{"formula": "Hf4MoN5", "sg": "#166", "xc": "WC", "density of states within about 0.2 eV of the Fermi level [states/eV per atom]": 0.411}
{"formula": "Au4Cu2Pd3Sb3", "sg": "#156", "xc": "MACE-MPA-0 (machine-learned potential)", "volume [Å³/atom]": 21.1}
{"formula": "ZrPtAs2Br2", "sg": "Pm", "xc": "rVV10", "volume [Å³/atom]": 24.0}
{"formula": "Ga2InBP4", "sg": "#6", "xc": "PET-OMAD-S (machine-learned potential)", "formation energy [eV/atom]": -0.17}
{"formula": "SiSn", "sg": "F-43m", "xc": "GFN1-xTB (tight binding)", "transverse speed of sound in a polycrystal [km/s]": 2.338, "elastic Debye temperature [K]": 258.8}
{"formula": "antimony trisulfide", "sg": "#62", "case": "under uniaxial strain of -1.5% in the [010] direction", "xc": "optB86b-vdW", "calculated band gap [eV]": 1.16, "lab value": "unstrained Sb2S3 (Pnma): band gap = 1.7 eV (0 K)"}
{"formula": "PtCuAl", "sg": "#156", "xc": "EAM (force field)", "remark": "doubtful: it relaxed to a cell whose proportions differ from the given one's by over 8%", "volume [Å³/atom]": 14.0}
{"formula": "Cs2TaNbO6", "sg": "#25", "xc": "DFT-PBEsol", "formation energy [eV/atom]": -2.60}